{"compound": "IrMg3", "space_group": "P6_3/mmc, no. 194", "system": "after r2SCAN structural relaxation", "method": "LAK", "Sharvin conductance per unit area through the (0001) plane [×10¹⁵ S/m²]": 0.488, "Sharvin conductance per unit area through the (10-10) plane [×10¹⁵ S/m²]": 0.443, "Sharvin conductance per unit area through the (11-20) plane [×10¹⁵ S/m²]": 0.442, "Sharvin conductance per unit area through the (10-11) plane [×10¹⁵ S/m²]": 0.490}
{"compound": "CdAuCa", "space_group": "Pnma, no. 62", "system": "crystal structure from r2SCAN, cell edges b, a, c in order of increasing length", "method": "HSE06", "Sharvin conductance per unit area through the (001) plane [×10¹⁵ S/m²]": 0.438, "Sharvin conductance per unit area through the (100) plane [×10¹⁵ S/m²]": 0.408, "Sharvin conductance per unit area through the (010) plane [×10¹⁵ S/m²]": 0.466, "Sharvin conductance per unit area through the (110) plane [×10¹⁵ S/m²]": 0.491, "Sharvin conductance per unit area through the (101) plane [×10¹⁵ S/m²]": 0.428, "Sharvin conductance per unit area through the (011) plane [×10¹⁵ S/m²]": 0.491}
{"compound": "L12 Pd3Ti", "space_group": "Pm-3m, no. 221", "system": "after r2SCAN structural relaxation", "method": "PBEsol", "Sharvin conductance per unit area through the (001) plane [×10¹⁵ S/m²]": 0.225, "Sharvin conductance per unit area through the (110) plane [×10¹⁵ S/m²]": 0.230, "Sharvin conductance per unit area through the (111) plane [×10¹⁵ S/m²]": 0.230}
{"compound": "half-Heusler NiMgSb", "system": "after r2SCAN structural relaxation", "method": "LAK", "Sharvin conductance per unit area through the (001) plane [×10¹⁵ S/m²]": 0.704, "Sharvin conductance per unit area through the (110) plane [×10¹⁵ S/m²]": 0.694, "Sharvin conductance per unit area through the (111) plane [×10¹⁵ S/m²]": 0.737}
{"compound": "Ir3Li", "space_group": "Imm2, no. 44", "system": "crystal structure from r2SCAN, cell edges a, c, b in order of increasing length", "method": "PBEsol", "Sharvin conductance per unit area through the (111) plane [×10¹⁵ S/m²]": 1.10}
{"compound": "thiospinel Rh2CuS4", "system": "after r2SCAN structural relaxation", "method": "r2SCAN", "Sharvin conductance per unit area through the (001) plane [×10¹⁵ S/m²]": 0.263, "Sharvin conductance per unit area through the (110) plane [×10¹⁵ S/m²]": 0.291, "Sharvin conductance per unit area through the (111) plane [×10¹⁵ S/m²]": 0.309}
{"compound": "TlSr", "space_group": "Pm-3m, no. 221", "system": "after r2SCAN structural relaxation", "method": "LAK", "Sharvin conductance per unit area through the (001) plane [×10¹⁵ S/m²]": 0.455, "Sharvin conductance per unit area through the (110) plane [×10¹⁵ S/m²]": 0.558, "Sharvin conductance per unit area through the (111) plane [×10¹⁵ S/m²]": 0.610}
{"compound": "C15 NaPt2", "space_group": "Fd-3m", "system": "r2SCAN structure", "method": "HSE06", "Sharvin conductance per unit area through the (001) plane [×10¹⁵ S/m²]": 0.573, "Sharvin conductance per unit area through the (110) plane [×10¹⁵ S/m²]": 0.572, "Sharvin conductance per unit area through the (111) plane [×10¹⁵ S/m²]": 0.526}
{"compound": "In3AgZr5", "space_group": "P6_3/mcm, no. 193", "system": "after r2SCAN structural relaxation", "method": "HSE06", "Sharvin conductance per unit area through the (0001) plane [×10¹⁵ S/m²]": 0.590, "Sharvin conductance per unit area through the (10-10) plane [×10¹⁵ S/m²]": 0.276, "Sharvin conductance per unit area through the (11-20) plane [×10¹⁵ S/m²]": 0.276, "Sharvin conductance per unit area through the (10-11) plane [×10¹⁵ S/m²]": 0.493}
{"compound": "Y2B3C2", "space_group": "Cmmm, no. 65", "system": "crystal structure from r2SCAN, cell edges a, c, b in order of increasing length", "method": "r2SCAN", "Sharvin conductance per unit area through the (111) plane [×10¹⁵ S/m²]": 0.499}
{"compound": "NiNbAs2", "space_group": "Pnma, no. 62", "system": "crystal structure from r2SCAN, cell edges b, a, c in order of increasing length", "method": "r2SCAN", "Sharvin conductance per unit area through the (111) plane [×10¹⁵ S/m²]": 0.321}
{"compound": "NiSrGe", "space_group": "Pnma, no. 62", "system": "crystal structure from r2SCAN, cell edges b, a, c in order of increasing length", "method": "LAK", "Sharvin conductance per unit area through the (001) plane [×10¹⁵ S/m²]": 0.284, "Sharvin conductance per unit area through the (100) plane [×10¹⁵ S/m²]": 0.186, "Sharvin conductance per unit area through the (010) plane [×10¹⁵ S/m²]": 0.308, "Sharvin conductance per unit area through the (110) plane [×10¹⁵ S/m²]": 0.291, "Sharvin conductance per unit area through the (101) plane [×10¹⁵ S/m²]": 0.191, "Sharvin conductance per unit area through the (011) plane [×10¹⁵ S/m²]": 0.332}
{"compound": "Ta5As4", "space_group": "I4/m, no. 87", "system": "after r2SCAN structural relaxation", "method": "HSE06", "Sharvin conductance per unit area through the (001) plane [×10¹⁵ S/m²]": 0.319, "Sharvin conductance per unit area through the (100) plane [×10¹⁵ S/m²]": 0.190, "Sharvin conductance per unit area through the (110) plane [×10¹⁵ S/m²]": 0.188, "Sharvin conductance per unit area through the (101) plane [×10¹⁵ S/m²]": 0.307, "Sharvin conductance per unit area through the (111) plane [×10¹⁵ S/m²]": 0.297}
{"compound": "Pd2Sn", "space_group": "Pnma", "system": "r2SCAN structure, axes b < a < c", "method": "r2SCAN + SOC", "Sharvin conductance per unit area through the (111) plane [×10¹⁵ S/m²]": 0.555}
{"compound": "MgIn", "space_group": "P4/mmm", "system": "r2SCAN structure", "method": "HSE06", "Sharvin conductance per unit area through the (001) plane [×10¹⁵ S/m²]": 0.863, "Sharvin conductance per unit area through the (100) plane [×10¹⁵ S/m²]": 0.925, "Sharvin conductance per unit area through the (110) plane [×10¹⁵ S/m²]": 1.01, "Sharvin conductance per unit area through the (101) plane [×10¹⁵ S/m²]": 0.909, "Sharvin conductance per unit area through the (111) plane [×10¹⁵ S/m²]": 0.997}
{"compound": "Ru2LaGe2", "space_group": "I4/mmm, no. 139", "system": "after r2SCAN structural relaxation", "method": "r2SCAN + SOC", "Sharvin conductance per unit area through the (001) plane [×10¹⁵ S/m²]": 0.584, "Sharvin conductance per unit area through the (100) plane [×10¹⁵ S/m²]": 0.321, "Sharvin conductance per unit area through the (110) plane [×10¹⁵ S/m²]": 0.341, "Sharvin conductance per unit area through the (101) plane [×10¹⁵ S/m²]": 0.380, "Sharvin conductance per unit area through the (111) plane [×10¹⁵ S/m²]": 0.350}